DFT results

## CsCoBr3 (space group P63/mmc), bands: r2scan, kelvin: 600
r2SCAN+DMFT on the frontier bands at 600 K, paramagnetic results
paramagnetic DMFT energy gap in a low-energy model of the frontier bands: 2.3 eV
long-lived local moment along one axis from paramagnetic DMFT on the frontier bands: 3 μ_B

## K2MnO4 (space group Pnma), bands: r2scan, kelvin: 600
r2SCAN+DMFT on the frontier bands at 600 K, paramagnetic results
paramagnetic DMFT energy gap in a low-energy model of the frontier bands: 4.2 eV
long-lived local moment along one axis from paramagnetic DMFT on the frontier bands: 1 μ_B

## SrCuF5 (space group C2/c), bands: r2scan, kelvin: 600
r2SCAN+DMFT on the frontier bands at 600 K, paramagnetic results
paramagnetic DMFT energy gap in a low-energy model of the frontier bands: 5.6 eV
long-lived local moment along one axis from paramagnetic DMFT on the frontier bands: 2 μ_B

## RaRu2O6 (space group P-31m), kelvin: 600
PBEsol+DMFT on the frontier bands at 600 K, paramagnetic results
paramagnetic DMFT energy gap in a low-energy model of the frontier bands: 2.2 eV
long-lived local moment along one axis from paramagnetic DMFT on the frontier bands: 2.9 μ_B
instantaneous local moment √⟨m_z²⟩ from DMFT for the frontier bands: 2.94 μ_B

## Mg3NiO4 (space group Pm-3m), bands: r2scan, kelvin: 600
r2SCAN+DMFT on the frontier bands at 600 K, paramagnetic results
paramagnetic DMFT energy gap in a low-energy model of the frontier bands: 5.6 eV
long-lived local moment along one axis from paramagnetic DMFT on the frontier bands: 2 μ_B
instantaneous local moment √⟨m_z²⟩ from DMFT for the frontier bands: 1.99 μ_B

## Li2CoO3 (space group C2/m), kelvin: 600
PBEsol+DMFT on the frontier bands at 600 K, paramagnetic results
paramagnetic DMFT energy gap in a low-energy model of the frontier bands: 0.8 eV
long-lived local moment along one axis from paramagnetic DMFT on the frontier bands: 1 μ_B
instantaneous local moment √⟨m_z²⟩ from DMFT for the frontier bands: 1.04 μ_B

## cubic perovskite SrTcO3, bands: r2scan, kelvin: 1200
r2SCAN+DMFT on the frontier bands at 1200 K, paramagnetic results
paramagnetic DMFT energy gap in a low-energy model of the frontier bands: 1.3 eV
long-lived local moment along one axis from paramagnetic DMFT on the frontier bands: 2.8 μ_B
instantaneous local moment √⟨m_z²⟩ from DMFT for the frontier bands: 2.87 μ_B

## V3O7 (space group P63/m), kelvin: 600
PBEsol+DMFT on the frontier bands at 600 K, paramagnetic results
paramagnetic DMFT energy gap in a low-energy model of the frontier bands: 0.0 eV
mass renormalization m*/m_DFT from DMFT on the frontier bands: 1.4
Sommerfeld coefficient γ per formula unit from DMFT on the frontier bands: 17.0 mJ/(mol K²)
long-lived local moment along one axis from paramagnetic DMFT on the frontier bands: 0.2 μ_B
instantaneous local moment √⟨m_z²⟩ from DMFT for the frontier bands: 0.58 μ_B

## AlMoF6 (space group C2/m), kelvin: 600
PBEsol+DMFT on the frontier bands at 600 K, paramagnetic results
paramagnetic DMFT energy gap in a low-energy model of the frontier bands: 6.0 eV
long-lived local moment along one axis from paramagnetic DMFT on the frontier bands: 3 μ_B
instantaneous local moment √⟨m_z²⟩ from DMFT for the frontier bands: 2.99 μ_B

## KMo2Br7 (space group Fmm2), bands: r2scan, kelvin: 600
r2SCAN+DMFT on the frontier bands at 600 K, paramagnetic results
paramagnetic DMFT energy gap in a low-energy model of the frontier bands: 2.3 eV
long-lived local moment along one axis from paramagnetic DMFT on the frontier bands: 2 μ_B

## Cu2ZnO3 (space group F222), kelvin: 600
PBEsol+DMFT on the frontier bands at 600 K, paramagnetic results
paramagnetic DMFT energy gap in a low-energy model of the frontier bands: 1.9 eV
long-lived local moment along one axis from paramagnetic DMFT on the frontier bands: 1 μ_B
instantaneous local moment √⟨m_z²⟩ from DMFT for the frontier bands: 0.99 μ_B